First-principles data

We ran HSE06 ΔSCF on r2SCAN geometries on a Ga atom (neighbours O at 1.82, 1.84, 1.86 and 1.90 Å; nearest metal Ga at 3.02 Å; 2.58 Å from the defect) at interstitial H (charge +1; as a hydroxyl; nearest metals Ga at 2.4 Å, Zn at 2.5 Å, Ga at 2.5 Å, Ga at 2.6 Å and Zn at 3.3 Å) in gallium zinc oxide (amorphous, 2 Ga per 1 Zn) (remark: not checked against measurements; a learned potential made the glass; without the cell's charged background, about 0.2 eV higher per unit of positive charge) and found that its ΔE_B(Ga 2p) with respect to the pristine-film Ga average is 0.77 eV.

When a Ga atom (neighbours O at 1.84, 1.92, 1.95 and 2.11 Å; H at 1.66 Å; nearest metal Ga at 2.86 Å; 1.66 Å from the defect) at interstitial H (charge -1; as H on metal; nearest metals Ga at 1.7 Å, Zn at 1.9 Å, Ga at 2.5 Å, Ga at 2.6 Å and Ga at 3.2 Å) in amorphous In-Ga-Zn oxide (In:Ga:Zn = 1:4:1) is calculated with HSE06 ΔSCF on r2SCAN geometries (remark: not checked against measurements; a learned potential made the glass; usually not the lowest form at this charge; without the cell's charged background, about 0.2 eV higher per unit of positive charge), the ΔE_B(Ga 2p) with respect to the pristine-film Ga average is -0.57 eV.

When Zn on Ga's site next to a vacancy of As in zinc-blende GaAs (F-43m) (charge +2, atom: Ga with 3 As at 2.39 to 2.40 Å, 3.0 Å from the defect) is calculated with HSE06 ΔSCF on r2SCAN geometries (remark: such values missed their lab check, which had only other elements; one k-point can split like atoms by about 0.3 eV), the Ga 2p core-level shift (CLS) referenced to the ideal bulk crystal is 1.09 eV.

When a Ga atom (neighbours O at 1.82, 1.91 and 1.95 Å; H at 1.57 Å; nearest metal Zn at 2.97 Å; 1.57 Å from the defect) at an O vacancy with one H 2.7 Å away (charge -1; as H on metal; the missing O was bonded to 1 In, 1 Ga and 1 Zn; the metals nearest to the vacant site are Zn at 1.8 Å, In at 1.8 Å, In at 2.8 Å, In at 2.9 Å and Ga at 3.1 Å) in amorphous oxide with a metal composition of In:Ga:Zn = 4:2:3 is calculated with LAK ΔSCF on r2SCAN geometries (remark: not checked against measurements; a learned potential made the glass; metals trap two of the electrons, and in HSE06 such forms are almost never as stable as charge +1; without the cell's charged background, about 0.2 eV higher per unit of positive charge), the ΔE_B(Ga 2p) with respect to the pristine-film Ga average is 0.09 eV.

We ran PBEsol ΔSCF on r2SCAN geometries on a missing O atom neighboring a Ga-on-Zr substitution in monoclinic ZrO2 (charge -3, on the O site with 3 Zr at 2.05 to 2.16 Å, atom: Ga with 2 O at 1.89 to 2.46 Å and 1 Zr at 2.75 Å, part of the defect) (remark: such values missed their lab check, which had only other elements) and found that its Ga 2p BE shift referenced to the gallium-on-zirconium defect with charge -1 is -1.20 eV.

When a Ga atom (bonded to 1 O at 1.90 Å and 3 N at 1.91 to 1.94 Å; bonded to the added O; 1.4 Å into the Al0.25Ga0.75N from the interface at the N face (000-1) of Al0.25Ga0.75N) at an N dangling bond (backed by two Ga and one Al) with O in place of the N (charge 0; 1.1 Å into the Al0.25Ga0.75N from the interface at the N face (000-1) of Al0.25Ga0.75N) in a stack of slab of Al0.25Ga0.75N with SiO2-covered polar faces is calculated with HSE06 ΔSCF (remark: atoms' shifts narrowly missed their lab check; one small model of the interface), the Ga 2p core-level shift (CLS) from the mean binding energy inside the Al0.25Ga0.75N in the absence of the defect is 0.60 eV.

We ran HSE06 ΔSCF on r2SCAN geometries on a Ga atom (with a share of the trapped electrons; neighbours O at 1.88, 1.92 and 2.06 Å; nearest metal Ga at 2.54 Å; 1.38 Å from the defect) at an O vacancy holding one H (charge -1; as H on metal; the missing O was bonded to 3 Ga; nearest metals Ga at 1.4 Å, Ga at 1.5 Å, Ga at 2.6 Å, Ga at 2.8 Å and Ga at 3.4 Å) in non-crystalline Ga2O3 (remark: not checked against measurements; a learned potential made the glass; the structure isn't a minimum in HSE06; metals trap two of the electrons; without the cell's charged background, about 0.2 eV higher per unit of positive charge) and found that its ΔE_B(Ga 2p) with respect to the pristine-film Ga average is -0.38 eV.

We ran LAK ΔSCF on r2SCAN geometries on the nearest metal to an H on metal at an O vacancy holding one H (charge +1) in amorphous In-Ga oxide (In:Ga = 3:1) (remark: not checked against measurements; a learned potential made the glass; without the cell's charged background, about 0.2 eV higher per unit of positive charge; some sites aren't minima in HSE06; some sites include a lasting rearrangement of the glass) and found that its avg. ΔBE(Ga 2p) (10 Ga sites, vs. mean Ga BE of the defect-free film) is 0.18 eV, its lowest Ga 2p binding energy shift among 10 Ga sites with respect to the Ga average in the defect-free film is -0.13 eV, its XPS binding-energy shift of Ga 2p from the gallium average in the defect-free film (highest value among 10 sites where the probed atom is Ga) is 0.48 eV, its Ga 2p XPS binding energy shift from the gallium average of the defect-free film, mean of the 7 sites coordinated to 3 O and 1 H is 0.18 eV and its Ga 2p XPS binding energy shift from the gallium average of the defect-free film, mean of the 3 sites coordinated to 4 O and 1 H is 0.16 eV.

We ran r2SCAN ΔSCF on HSE06 geometries on a Ga atom (bonded to 4 N at 1.86 to 1.98 Å; 1.9 Å from the defect's centre; 1.7 Å into the GaN from the interface at the N face (000-1) of GaN) at an N dangling bond (backed by three Ga) (charge -1; 1.1 Å into the GaN from the interface at the N face (000-1) of GaN) in a stack of Al2SiO5 on GaN(0001) (remark: atoms' shifts narrowly missed their lab check; one small model of the interface) and found that its Ga 2p core-level shift relative to the same atom in the defect-free structure is -0.98 eV.

We ran PBEsol ΔSCF on HSE06 geometries on a Ga atom (bonded to 2 O at 1.85 to 1.88 Å and 2 As at 2.43 to 2.44 Å; 1.9 Å from the defect's centre; 1.0 Å into the In0.5Ga0.5As from the interface) at an O vacancy (charge 0; at the interface) in a stack of Al2O3 on In0.5Ga0.5As(001) with cation termination (remark: atoms' shifts narrowly missed their lab check; one small model of the interface; the alloy is an ordered stand-in; includes a wider rearrangement of the stack; its carriers may lie in a trap of the stack's own; atoms move off their sites) and found that its Ga 2p core-level shift relative to the same atom in the defect-free structure is -0.14 eV, its initial-state part of the defect-induced Ga 2p BE shift (same atom, with vs. without the defect) is -0.11 eV and its final-state component of the Ga 2p CLS vs. the same atom in the defect-free cell is -0.03 eV.

We ran r2SCAN ΔSCF on a Ga atom (with a share of the trapped electrons; neighbours O at 1.88, 1.92 and 1.98 Å; nearest metal Ga at 2.47 Å; 1.63 Å from the defect) at an O vacancy (charge 0; the missing O was bonded to 1 In and 2 Ga; nearest metals Ga at 1.6 Å, Ga at 1.6 Å, In at 2.9 Å, Ga at 3.1 Å and Zn at 3.1 Å) in amorphous oxide with a metal composition of In:Ga:Zn = 1:2:1 (remark: not checked against measurements; a learned potential made the glass) and found that its ΔE_B(Ga 2p) with respect to the pristine-film Ga average is -0.45 eV.

When a Ga atom (bonded to 4 N at 1.90 to 1.98 Å; 1.9 Å from the defect's centre; 1.6 Å into the GaN from the interface at the N face (000-1) of GaN) at an N dangling bond (backed by three Ga) (charge -1; 0.9 Å into the GaN from the interface at the N face (000-1) of GaN) in a stack of HfO2/GaN(0001) interface is calculated with HSE06 ΔSCF (remark: atoms' shifts narrowly missed their lab check; one small model of the interface), the Ga 2p core-level shift relative to the same atom in the defect-free structure is -0.74 eV.